Computed values

We ran r2SCAN+rVV10 on the band of the umbrella of GeH3 bonded to Si (2 modes per cell) at the reacting site after the step Ge2H6(g) → GeH3* + GeH3* (at the two atoms of one dimer (bare Si and bare Si)) on Si(001)-2×1 with all other surface sites capped by H (2.4 nm² cell) (remark: the product may have lower forms) and found that its harmonic frequency ω of the band's lowest-frequency mode is 765 cm⁻¹, its highest harmonic frequency in the band is 781 cm⁻¹, its harmonic vibrational wavenumber for light polarised along the surface normal is 781 cm⁻¹ and its band position (harmonic, electric vector parallel to the surface) is 765 cm⁻¹.

We ran r2SCAN+rVV10 on the band of the rock of CH3 bonded to N (the 2nd highest in wavenumber of 4 such; 2 modes per cell) at the reacting site before the step O-H* + O-SiMe2(NMe2)* → (O)2SiMe2* + HNMe2 (earlier: SiMe2(NMe2)2 binds at O-H and loses NMe2 as HNMe2) on amorphous SiO2 with 4.1 OH per nm² (1.5 nm² cell) (remark: such values missed their lab check in r2SCAN+rVV10; one small patch, and a learned potential made the glass) and found that its harmonic frequency ω of the band's lowest-frequency mode is 1167 cm⁻¹, its highest harmonic frequency in the band is 1178 cm⁻¹, its harmonic vibrational wavenumber for light polarised along the surface normal is 1168 cm⁻¹ and its band position (harmonic, electric vector parallel to the surface) is 1175 cm⁻¹.

We ran r2SCAN+rVV10 on the band of the C-H stretch of CH3 bonded to N (the 3rd highest in wavenumber of 3 such; 3 modes per cell) at the reacting site after the step N-H* + SiMe2(NMe2)2 → N-SiMe(NMe2)2* + CH4 on β-Si3N4(0001) surface terminated with 6.0 NH2 and 6.0 NH per nm² (1.5 nm² cell) (remark: such values missed their lab check in r2SCAN+rVV10; the product may have lower forms) and found that its harmonic frequency ω of the band's lowest-frequency mode is 2898 cm⁻¹, its highest harmonic frequency in the band is 2924 cm⁻¹, its harmonic vibrational wavenumber for light polarised along the surface normal is 2922 cm⁻¹ and its band position (harmonic, electric vector parallel to the surface) is 2904 cm⁻¹.

We ran r2SCAN+rVV10 on the band of the scissor of CH2 bonded to C and N (mixed with the antisymmetric deformation of CH3 bonded to C; 3 modes per cell) at the reacting site after the step Ge-H* + Hf(NEtMe)4 → Ge-Hf(NEtMe)3* + HNEtMe on Ge(100)-(2×1), with one H on each dimer atom (1.3 nm² cell) (remark: the product may have lower forms) and found that its harmonic frequency ω of the band's lowest-frequency mode is 1468 cm⁻¹ and its highest harmonic frequency in the band is 1491 cm⁻¹.